Calculated properties

## rutile SnO2 (P42/mnm), Fe on Sn's site, charge -1, spin 5/2, about D2h symmetry, nucleus: Sn with 6 O at 2.03 to 2.08 Å, 3.69 Å from the atom with the most spin, mean of 8 alike
DD-PBE0 on HSE06 geometries results
remark: the isotropic part lacks core polarization
isotropic ¹¹⁹Sn hyperfine coupling a: -11.5 MHz
axial ¹¹⁹Sn hyperfine coupling b (A∥ = a + 2b): -1.21 MHz

## diamond cubic Si, Zn at a substitutional site adjacent to Sn at a substitutional site, charge -1, spin 1/2, about C3v symmetry, nucleus: Sn with 3 Si at 2.53 to 2.54 Å and 1 Zn at 2.66 Å, part of the defect and with the most spin
r2SCAN on HSE06 geometries results
remark: the isotropic part lacks core polarization
isotropic ¹¹⁹Sn hyperfine coupling a: -1320 MHz
axial ¹¹⁹Sn hyperfine coupling b (A∥ = a + 2b): -298 MHz